{"compound": "h-BN", "space_group": "P6_3/mmc", "system": "nearest-neighbor O_N–V_B pair, at the measured lattice, charge -1, spin 1/2, about C2v symmetry, nucleus: B with 3 N at 1.39 to 1.47 Å, 1.39 Å from the atom with the most spin, mean of 2 alike", "method": "r2SCAN on HSE06 geometries", "¹¹B quadrupolar coupling constant C_Q [MHz]": 3.64, "integrated spin magnetization in the atom's Voronoi volume [electrons]": -0.006}
{"compound": "cubic diamond (C)", "system": "nearest-neighbor B_C–O_C pair, charge 0, spin 1/2, about Cs symmetry, nucleus: B with 3 C at 1.56 to 1.58 Å and 1 O at 1.58 Å, part of the defect, 2.81 Å from the atom with the most spin", "method": "HSE", "¹¹B quadrupolar coupling constant C_Q [MHz]": 3.53, "η_EFG": 0.05, "integrated spin magnetization in the atom's Voronoi volume [electrons]": 0.002}
{"compound": "4H-SiC", "space_group": "P6_3mc", "system": "nearest-neighbor B_C–Be_Si pair, 4H polytype, charge -2, spin 1/2, on the hexagonal site of Si and the quasi-cubic site of C, about Cs symmetry, nucleus: B with 3 Si at 1.91 Å and 1 Be at 2.12 Å, part of the defect and with the most spin", "method": "HSE", "¹¹B quadrupolar coupling constant C_Q [MHz]": 2.19, "η_EFG": 0.04, "integrated spin magnetization in the atom's Voronoi volume [electrons]": 0.493, "atomic s spin population ρ_s (PAW sphere) [electrons]": 0.025, "site-projected net spin of p character (PAW sphere) [electrons]": 0.252}